compound & case & method & remark & initial-state Ga 1s core-level shift (CLS) from the mean Ga binding energy in the defect-free film [eV] & ΔE$_{B}$(Ga 1s, initial state) with respect to the same site in the defect-free cell [eV] \\
\hline
amorphous phase of InGaZnO$_{4}$ (3 K/ps quench) & Ga atom (bonded to 5 O; 3.17 Å from the defect) at an O vacancy holding one H (charge +1; as H on metal; the missing O was bonded to 3 In and 1 Zn; nearest metals In at 2.1 Å, In at 2.1 Å, In at 2.5 Å, Zn at 2.7 Å and Ga at 3.1 Å) & DFT (r2SCAN) & not checked against measurements; a learned potential made the glass; without the cell's charged background, about 0.2 eV higher per unit of positive charge; with the core hole its sign may differ & 0.07 & 0.09 \\